We ran LDA on r2SCAN geometries on glide on (111) with slip vector 1/6[11-2] in CdTe (F-43m) (twinning GSFE path, glide set, starting from a crystal with an intrinsic stacking fault on the adjacent plane) (remark: not checked against measurements) and found that its γ_us (normal relaxation only, referenced to perfect crystal) is 607 mJ/m² and its generalized stacking fault energy (GSFE) at the end of the slip path, referenced to the perfect crystal, relaxed only normal to the fault plane is 16.9 mJ/m².
When glide on (111) with slip vector 1/2[1-10] in Ge (Fd-3m) (shuffle plane, 2% in-plane biaxial compression) is calculated with r²SCAN (remark: not checked against measurements), the γ_usf, relaxed parallel as well as perpendicular to the slip plane is 1354 mJ/m² and the position of the unstable stacking fault as a fraction of the slip vector (normal and lateral relaxation) is 0.5.
When glide on (111) with slip vector 1/2[1-10] in SiC (F-43m) (on the shuffle plane, electron density n_e = 10×10²⁰ /cm³ (free carriers)) is calculated with PBEsol on r2SCAN geometries (remark: not checked against measurements), the γ_usf, relaxed parallel as well as perpendicular to the slip plane is 3331 mJ/m².
When glide on (111) with slip vector 1/2[1-10] in ZnSe (F-43m) (glide set) is calculated with r²SCAN (remark: not checked against measurements), the γ_us (normal relaxation only) is 2480 mJ/m², the normalised shear displacement at the peak of the γ-line, out-of-plane relaxation only is 0.5 and the theoretical shear strength from the maximum slope of the γ-surface slip path, with relaxation only perpendicular to the slip plane is 22.26 GPa.
When glide on (110) with slip vector 1/2[1-10] in AlSb (F-43m) is calculated with LDA on r2SCAN geometries (remark: not checked against measurements), the γ_usf, relaxed parallel as well as perpendicular to the slip plane is 912 mJ/m².
We ran RPBE on r2SCAN geometries on [100](010) slip in WSi2 (I4/mmm) (glide plane in the 1.61 Å interlayer gap) (remark: not checked against measurements) and found that its γ_us (normal relaxation only) is 2184 mJ/m².
We ran LDA on r2SCAN geometries on glide on (110) with slip vector 1/2[1-11] in AlRu (Pm-3m) (normal strain of −3% across the plane (negative = compressive), σ_⊥ held at the resulting value and its work included) (remark: not checked against measurements) and found that its γ_us (normal relaxation only) is 1373 mJ/m² and its γ-surface energy at the full slip vector, atoms relaxed only perpendicular to the slip plane is 953 mJ/m².
When glide on (111) with slip vector 1/2[1-10] in AuCu3 (Pm-3m) (interplanar spacing at the slip plane 2.09 Å, 3% compressive strain normal to the slip plane, work against the constant normal stress included) is calculated with LDA on r2SCAN geometries (remark: not checked against measurements), the γ_usf, relaxed parallel as well as perpendicular to the slip plane is 405 mJ/m².
We ran r²SCAN on slip by 1/2[1-10] on (111) in CoSi2 (Fm-3m) (between atomic planes 1.54 Å apart, under 3% compressive strain along the plane's normal, counting the work against that constant stress) (remark: not checked against measurements) and found that its γ_us (normal relaxation only) is 1875 mJ/m², its normalised shear displacement at the peak of the γ-line, out-of-plane relaxation only is 0.5 and its theoretical shear strength from the maximum slope of the γ-surface slip path, with relaxation only perpendicular to the slip plane is 19.73 GPa.
We ran RPBE on r2SCAN geometries on glide on (110) with slip vector 1/2[1-10] in TiC (Fm-3m) (3% tensile strain normal to the plane, including the work done against the constant normal stress) (remark: not checked against measurements) and found that its γ_us (normal relaxation only) is 1581 mJ/m².
We ran RPBE on r2SCAN geometries on slip by [010] on (001) in Ni2Si (Pnma) (between atomic planes 0.61 Å apart, axes b < a < c) (remark: not checked against measurements) and found that its γ_usf, relaxed parallel as well as perpendicular to the slip plane is 1411 mJ/m².
We ran RPBE on r2SCAN geometries on glide on (111) with slip vector 1/6[-1-12] in HfC (Fm-3m) (remark: not checked against measurements; the energy rises all the way to the end) and found that its γ_us (normal relaxation only) is 2695 mJ/m².
We ran r²SCAN on glide on (10-10) with slip vector 1/3[-12-10] in InN (P63mc) (interplanar spacing at the slip plane 2.08 Å, 3% tensile strain normal to the slip plane, work against the constant normal stress included) (remark: not checked against measurements) and found that its γ_us (normal relaxation only) is 1427 mJ/m², its normalised shear displacement at the peak of the γ-line, out-of-plane relaxation only is 0.5 and its theoretical shear strength from the maximum slope of the γ-surface slip path, with relaxation only perpendicular to the slip plane is 13.19 GPa.
When glide on (110) with slip vector 1/2[1-10] in Ir (Fm-3m) is calculated with r²SCAN (remark: not checked against measurements), the γ_us (normal relaxation only) is 1421 mJ/m², the normalised shear displacement at the peak of the γ-line, out-of-plane relaxation only is 0.5 and the theoretical shear strength from the maximum slope of the γ-surface slip path, with relaxation only perpendicular to the slip plane is 21.26 GPa.
We ran LDA on r2SCAN geometries on glide on (11-22) with slip vector 1/3[-1-123] in Zn (P63/mmc) (remark: not checked against measurements) and found that its γ_usf, relaxed parallel as well as perpendicular to the slip plane is 545 mJ/m².
We ran HSE06 on r2SCAN geometries on glide on (111) with slip vector 1/6[11-2] in BN (F-43m) (glide-set plane, 2% in-plane biaxial compression) (remark: not checked against measurements) and found that its γ_us (normal relaxation only) is 4274 mJ/m² and its γ-surface energy at the full slip vector, atoms relaxed only perpendicular to the slip plane is 154 mJ/m².
When [010](101) slip in PtSi (Pnma) (cut between planes with d = 1.53 Å, axes chosen so that c > a > b) is calculated with RPBE on r2SCAN geometries (remark: not checked against measurements), the γ_us (normal relaxation only) is 636 mJ/m².
We ran LDA on r2SCAN geometries on slip by 1/2[1-10] on (111) in TiAl (P4/mmm) (under 2% tensile biaxial strain in the plane) (remark: not checked against measurements; the true top may lie between two points) and found that its γ_usf, relaxed parallel as well as perpendicular to the slip plane is 501 mJ/m².
When slip by 1/6[11-2] on (111) in InSb (F-43m) (in the glide set) is calculated with PBEsol on r2SCAN geometries (remark: not checked against measurements), the γ_us (normal relaxation only) is 887 mJ/m² and the γ-surface energy at the full slip vector, atoms relaxed only perpendicular to the slip plane is 34.8 mJ/m².
We ran HSE06 on r2SCAN geometries on glide on (111) with slip vector 1/2[1-10] in GaP (F-43m) (shuffle plane, 2% in-plane biaxial tension) (remark: not checked against measurements) and found that its γ_us (normal relaxation only) is 1617 mJ/m².
When glide on (111) with slip vector 1/6[11-2] in ZnTe (F-43m) (glide-set plane, 2% in-plane biaxial tension) is calculated with r²SCAN (remark: not checked against measurements), the γ_us (normal relaxation only) is 554 mJ/m², the normalised shear displacement at the peak of the γ-line, out-of-plane relaxation only is 0.5, the theoretical shear strength from the maximum slope of the γ-surface slip path, with relaxation only perpendicular to the slip plane is 7.32 GPa and the γ-surface energy at the full slip vector, atoms relaxed only perpendicular to the slip plane is 31.0 mJ/m².
We ran LDA on r2SCAN geometries on glide on (0001) with slip vector 1/3[1-100] in Ti (P63/mmc) (normal strain of −3% across the plane (negative = compressive), σ_⊥ held at the resulting value and its work included) (remark: not checked against measurements) and found that its γ_us (normal relaxation only) is 422 mJ/m² and its γ-surface energy at the full slip vector, atoms relaxed only perpendicular to the slip plane is 361 mJ/m².
We ran PBEsol on r2SCAN geometries on glide on (0001) with slip vector 1/3[2-1-10] in Ru (P63/mmc) (remark: not checked against measurements) and found that its γ_us (normal relaxation only) is 1613 mJ/m².
When [001](110) slip in V (Im-3m) is calculated with PBEsol on r2SCAN geometries (remark: not checked against measurements), the γ_us (normal relaxation only) is 1397 mJ/m².
We ran r²SCAN on glide on (110) with slip vector 1/2[1-11] in Nb (Im-3m) (remark: not checked against measurements) and found that its γ_us (normal relaxation only) is 670 mJ/m², its normalised shear displacement at the peak of the γ-line, out-of-plane relaxation only is 0.5 and its theoretical shear strength from the maximum slope of the γ-surface slip path, with relaxation only perpendicular to the slip plane is 7.83 GPa.
We ran r²SCAN on glide on (0001) with slip vector 1/3[2-1-10] in Sc (P63/mmc) (remark: not checked against measurements) and found that its γ_usf, relaxed parallel as well as perpendicular to the slip plane is 250 mJ/m² and its position of the unstable stacking fault as a fraction of the slip vector (normal and lateral relaxation) is 0.31.
When glide on (111) with slip vector 1/2[1-10] in GaSb (F-43m) (shuffle set, normal strain of −3% (negative = compressive), energies as enthalpies at that constant normal stress) is calculated with HSE06 on r2SCAN geometries (remark: not checked against measurements; the cell has little or no gap), the γ_us (normal relaxation only) is 1103 mJ/m².
When glide on (111) with slip vector 1/6[11-2] in GaAs (F-43m) (glide set, 3% normal extension of the slip plane, enthalpy-type fault energy at the fixed normal stress this strain produces) is calculated with r²SCAN (remark: not checked against measurements), the γ_us (normal relaxation only) is 1227 mJ/m², the normalised shear displacement at the peak of the γ-line, out-of-plane relaxation only is 0.5, the theoretical shear strength from the maximum slope of the γ-surface slip path, with relaxation only perpendicular to the slip plane is 17.44 GPa and the γ-surface energy at the full slip vector, atoms relaxed only perpendicular to the slip plane is 39.9 mJ/m².
We ran LDA on r2SCAN geometries on slip by [001] on (110) in NiAl (Pm-3m) (under 3% compressive strain along the plane's normal, counting the work against that constant stress) (remark: not checked against measurements) and found that its γ_us (normal relaxation only) is 1714 mJ/m².
When [10-1](101) slip in GeO2 (P42/mnm) (glide plane in the 0.74 Å interlayer gap) is calculated with r²SCAN (remark: not checked against measurements), the γ_us (normal relaxation only) is 4182 mJ/m², the normalised shear displacement at the peak of the γ-line, out-of-plane relaxation only is 0.31 and the theoretical shear strength from the maximum slope of the γ-surface slip path, with relaxation only perpendicular to the slip plane is 50.09 GPa.
We ran PBEsol on r2SCAN geometries on glide on (110) with slip vector 1/2[1-10] in Si (Fd-3m) (remark: not checked against measurements) and found that its γ_us (normal relaxation only) is 1601 mJ/m².
We ran LDA on r2SCAN geometries on [10-1](010) slip in HfSi2 (Cmcm) (glide-plane interlayer distance 1.55 Å, c the shortest and b the longest cell axis) (remark: not checked against measurements) and found that its γ_usf, relaxed parallel as well as perpendicular to the slip plane is 1536 mJ/m².